CaAu2SiSe4 (I222) by BLYP -> me* 0.29 m0